First-principles data

Calculations on an O atom (bonded to 2 In, 1 Ga and 1 Zn; 3.28 Å from the defect) at interstitial H (charge -1; as a hydroxyl; nearest metals Zn at 2.6 Å, Zn at 2.7 Å, In at 2.7 Å, Ga at 3.1 Å and Ga at 3.3 Å) in amorphous InGaZnO4 with HSE06 on r2SCAN geometries (remark: such values missed their lab check; a learned potential made the glass; metals trap two of the electrons, and in HSE06 such forms are almost never as stable as charge +1; includes a lasting rearrangement of the glass; the sign means little, as η is near 1) yield a quadrupole coupling C_Q of ¹⁷O of 3.31 MHz. With DFT (r2SCAN), we obtain for an O atom (bonded to 3 Ga; 2.74 Å from the defect) at interstitial H (charge -1; as H on metal; nearest metals Zn at 1.6 Å, Ga at 2.2 Å, Ga at 2.4 Å, Ga at 2.9 Å and Ga at 3.0 Å) in amorphous Ga-Zn oxide (Ga:Zn = 1:1) (remark: such values missed their lab check; a learned potential made the glass; usually not the lowest form at this charge) a quadrupole coupling C_Q of ¹⁷O of 5.81 MHz and a field-gradient asymmetry η of 0.17.